Simulation summary

Crystal & Space group & Case & Theory & Remark & Franck–Condon shift dFC in charge state +2, from the geometry of charge state +1 [eV] & Huang–Rhys S of the final charge state +2 after a vertical transition at the geometry of charge state +1 \\
\hline
HfO₂ & Pca2₁ & La replacing Hf, net magnetization 3 μB (q = +2), 2 μB (q = +1) & r²SCAN & the same atoms are lower as another defect; the spin is unsure; one charge would lose its carrier to a band; from an extrapolated curve; such values missed their lab check & 0.67 & 21 \\